WCrN (P4/nmm) by GGA-PBE -> formation energy -0.14 eV/atom
RhCo (R-3m, no. 166) by GGA-PBEsol -> net spin moment 1.08 μ_B/atom
In$_2$S$_2$Se (Cc, no. 9) by PET-MAD-S 1.6 (machine-learned potential) (remark: without LO-TO splitting) -> highest-frequency Γ mode without LO–TO splitting 331 1/cm
SrMg$_2$Pb (P4/mmm, no. 123) by PET-MAD-S 1.6 (machine-learned potential) (remark: doubtful: it relaxed to a cell whose proportions differ from the given one's by over 8%) -> frequency of the lowest Γ-point optical mode (negative values denote imaginary frequencies) 63.88 1/cm